Simulation summary

With r²SCAN+rVV10, we obtain for ZrRb7P4 (space group Pmn21, orthorhombic) a mean Rb Bader volume of 30.1 Å³, a mean Zr Bader volume of 16.8 Å³ and a mean P Bader volume of 46.4 Å³.
With r²SCAN+rVV10, we obtain for Bi2MgSr (space group I4/mmm, tetragonal) a mean Sr Bader volume of 21.5 Å³, a mean Mg Bader volume of 7.9 Å³ and a mean Bi Bader volume of 48.4 Å³.
With DFT-r2SCAN, we obtain for TiSnBi (space group Fddd) a mean Ti Bader volume of 12.7 Å³, a mean Sn Bader volume of 27.9 Å³ and a mean Bi Bader volume of 29.1 Å³.
Calculations on RhLaSi2 (space group P21/m, monoclinic) with DFT-r2SCAN yield a mean La Bader volume of 21.4 Å³, a mean Rh Bader volume of 20.3 Å³ and a mean Si Bader volume of 17.4 Å³.
With DFT-r2SCAN, we obtain for MnZrSi (space group Pnma, orthorhombic) a mean Zr Bader volume of 14.6 Å³, a mean Mn Bader volume of 14.0 Å³ and a mean Si Bader volume of 20.1 Å³.
Calculations on Dy11In6Si4 (space group I4/mmm) with DFT-r2SCAN yield a mean Dy Bader volume of 19.0 Å³, a mean In Bader volume of 31.8 Å³ and a mean Si Bader volume of 32.1 Å³.
Calculations on Pt6BaB2 (space group P6/mmm, hexagonal) with DFT-r2SCAN yield a mean Ba Bader volume of 21.9 Å³, a mean Pt Bader volume of 20.3 Å³ and a mean B Bader volume of 6.0 Å³.
Calculations on Sr3Ga3Ge2NbO14 (space group P321) with DFT-r2SCAN yield a mean Sr Bader volume of 17.2 Å³, a mean Ga Bader volume of 8.2 Å³, a mean Ge Bader volume of 8.2 Å³, a mean Nb Bader volume of 8.8 Å³ and a mean O Bader volume of 15.1 Å³.
With DFT-r2SCAN, we obtain for Al2Ir3Mn (space group P4/mmm, tetragonal) a mean Mn Bader volume of 9.5 Å³, a mean Ir Bader volume of 21.4 Å³ and a mean Al Bader volume of 4.2 Å³.
With DFT-r2SCAN, we obtain for BaSrZr2O6 (space group P4/mmm) a mean Ba Bader volume of 22.6 Å³, a mean Sr Bader volume of 17.5 Å³, a mean Zr Bader volume of 9.7 Å³ and a mean O Bader volume of 14.3 Å³.
Calculations on RhMg2LaBa (space group P4/mmm, tetragonal) with DFT-r2SCAN yield a mean Ba Bader volume of 35.0 Å³, a mean La Bader volume of 30.1 Å³, a mean Mg Bader volume of 16.6 Å³ and a mean Rh Bader volume of 54.2 Å³.
With DFT-r2SCAN, we obtain for Al2IrRhNi2Ti2 (space group P-4m2, tetragonal) a mean Ti Bader volume of 9.0 Å³, a mean Ni Bader volume of 14.6 Å³, a mean Rh Bader volume of 22.7 Å³, a mean Ir Bader volume of 25.5 Å³ and a mean Al Bader volume of 6.2 Å³.